Calculated properties

compound  space group  theory  result
BeHg₂ZnSeTe₃  No. 6  HSE06  energy of mixing from Hg3ZnSeTe3 and Be3ZnSeTe3 in the Pmm2 structure 12.16 meV/atom
Mg₂CuF₈  No. 12  LDA+U  largest spin moment on one atom 0.625 μB